First-principles data

Calculations on RuAl (CsCl prototype), Σ3 (111)[1$\bar{1}$0] symmetric tilt grain boundary, Ni on Al site (one segregated atom for every 0.62 nm² of boundary) with r²SCAN (remark: not checked against measurements) yield a solute binding energy at the most stable site relative to a substitutional site in bulk RuAl, negative if bound of -0.32 eV. With r²SCAN, we obtain for Al substituting for Ru at the coincidence interface of RuAl(110) with Si-terminated 3C-SiC(111) (substituting on the most compressed Ru site, one antisite atom per 1.64 nm², matched at 13:20 surface cells, rotated by 16.1°, SiC strained by 0.8% and -1.3%) (remark: not checked against measurements; an idealized interface, with no sites tried inside the SiC; the host has moments that may be an artifact) a solute binding energy relative to a substitutional site in bulk RuAl, negative if bound of 0.22 eV. With r²SCAN, we obtain for Cu substituting for Ru at the coincidence interface of RuAl(110) with Ti-terminated TiN(111) (one solute atom per 1.64 nm², matched at 13:21 surface cells, rotated by 11.3°, TiN strained by 1.7% and -1.2%) (remark: not checked against measurements; an idealized interface, with no sites tried inside the TiN) a solute binding energy at the most stable site relative to a substitutional site in bulk RuAl, negative if bound of 0.05 eV.